Computed values

Q: What does optB86b-vdW give for a bilayer of PtSSe (S-Pt-Se from the bottom) on PtSSe (Se-Pt-S from the bottom) sliding from AcB CaB to AcB AbC stacking (sites lettered from the bottom, anions in capitals) (remark: the same calculation in r2SCAN+rVV10 missed its lab check; sensitive to the choice of valence shells)?
A: The domain wall width w<sub>shear</sub> (FK model) is 2.76 nm.